a free-standing (100) film of 7 cation layers cut from rock salt (Fm-3m) MgO, 3×3 cell, bare, doped with 1 Zn for Mg per 79 Å² cell, dopants in the middle layers by one-shot HSE06 on r²SCAN+rVV10 orbitals and geometries (remark: not checked against measurements) => solution energy (taking up wurtzite ZnO and giving off rock-salt MgO) 0.232 eV per Zn
isolated slab with 6 metal-atom layers built from bulk P21/c ZrO2 in the (001) orientation, p(2×1), clean surfaces, 1 Zn on Zr sites plus 1 O vacancy per 54 Å², dopants one cation layer below the surface by LDA on r²SCAN+rVV10 geometries (remark: not checked against measurements) => solution energy for uptake of wurtzite ZnO and release of monoclinic ZrO2 1.040 eV per Zn, doping-induced change in the vacuum level difference (dopant-side surface minus opposite surface) -0.10 eV
a free-standing (-111) film of 6 cation layers cut from monoclinic (P21/c) Hf0.5Zr0.5O2, Hf and Zr in alternate planes, bare, doped with 1 Zn for Hf and 1 O vacancy per 44 Å² cell, dopants in the middle layers by PBEsol on r²SCAN+rVV10 geometries (remark: not checked against measurements) => solution energy for uptake of wurtzite ZnO and release of monoclinic HfO2 2.101 eV per Zn, magnitude of the dopant-induced change in the vacuum potential step across the slab 0.46 eV
a free-standing (100) film of 6 cation layers cut from β (C2/m) Ga2O3, indexed on a 12.2 × 3.0 × 5.8 Å cell, 2×1 cell, bare, doped with 2 Zn for Ga and 1 O vacancy per 35 Å² cell, dopants in the outermost cation layer by r²SCAN+rVV10 (remark: not checked against measurements) => solution energy (taking up wurtzite ZnO and giving off β-Ga2O3) 0.431 eV per Zn, doping-induced change in the vacuum level difference (dopant-side surface minus opposite surface) -0.26 eV